DFT results

[r²SCAN] Mn at the symmetric [1-100] tilt grain boundary with (11-21) boundary plane in hcp Ru, substituting for Ru 1.9 Å from the boundary plane, one solute atom per 0.84 nm² (remark: this method missed its lab check): energy of the segregated solute minus that of the solute on a substitutional site in bulk Ru = -0.19 eV